Ru(dmpd)2 adsorbed on Ru(10-15) (dmpd: 2,4-dimethylpentadienyl) was studied in rev-vdW-DF2 (remark: this method missed its lab check; some starts fell apart, so it may be short-lived), where its adsorption energy E_ads (negative = bound) equals -4.69 eV and its formation energy, ΔE_form, using solid Ru, CH4 gas and H2 gas as references equals 9.35 eV. Within r2SCAN, (111) cleavage through a layer of interstitial F in cubic Si (silicon) (Fd-3m) (1.95 F per nm² or 1 per 4 primitive cells of the plane, neutral cell, cut between atomic planes 2.36 Å apart) (remark: not checked against measurements) is found to have a change in rigid work of separation per F atom relative to the pure crystal of -2.47 eV, a theoretical cohesive strength for rigid-block separation of 17.3 GPa and a relative change in maximum cleavage stress compared with the pristine crystal of -22.3 %. Cl-covered fcc Cu(100), 3.9 Cl atoms nm⁻², random deposition followed by annealing (mean of 2 samples, 102 Å² surface cell) was studied in r2SCAN (remark: the samples are probably one ordered structure), where its average Cu–Cl bond length between deposited atoms and the substrate equals 2.46 Å. A vacancy of Hf in HfO2 (Pca21) (net spin 0 μB at charge -2 and 1 μB at charge -3, in a metastable form at charge -2) was studied in HISS (remark: one charge is never the lowest (negative U)), where its mass-weighted structural difference ΔQ = (Σ m_i ΔR_i²)^½ between charge states -2 and -3 equals 8.04 amu^½ Å and its max. atomic displacement, -2/-3 equals 0.95 Å. gaseous GeF(OH)3 was studied in PBE0-D3(BJ), where its magnitude of the dipole moment equals 1.00 D, its HOMO level equals -9.68 eV, its theoretical HOMO–LUMO gap equals 8.58 eV, its ZPVE equals 114.4 kJ/mol, its S⦵(298 K) equals 366 J/(mol K) and its calculated harmonic wavenumber of the strongest IR absorption band equals 3900 cm⁻¹. β-Si3N4(0001) (6.0 NH2 nm⁻², 6.0 NH nm⁻²) covered with 2.7 nm⁻² of adsorbed HCl (1.50 nm² cell) was studied in r²SCAN+rVV10 (remark: from a provisional projection), where its back-bond strength as mean ICOHP before modification, Si–N bonds that stay intact at surface Si bonding to 1 added Cl equals -8.21 eV and its mean ICOHP of the intact Si–N back bonds after modification, for surface Si bonded to 1 added Cl equals -8.16 eV. Within rev-vdW-DF2, an adatom of Au on free-standing monolayer MoS2 (2H) under 2% biaxial compression (remark: such values missed their lab check) is found to have an E(0/+1) - E_VBM of 0.23 eV, an E_CBM - E(0/+1) of 1.58 eV, an ε(+1/0) − E_vac of -5.84 eV, an E(-1/0) - E_VBM of 1.54 eV, an E_CBM - E(-1/0) of 0.27 eV and an ε(0/-1) − E_vac of -4.52 eV. t-phase Hf0.5Zr0.5O2 (P42/nmc) with 3.12% Ba (cation-site basis) and 1.56% compensating O vacancies (O-site basis) (clamped to the polar phase's (001) plane at 0% biaxial strain, in its own lowest orientation, one quasi-random Zr16Hf15BaO63 cell) was studied in PBEsol (remark: not checked against measurements; the tetragonal cell is distorted, and is tetragonal only on average), where its mean electronic dielectric constant equals 5.30.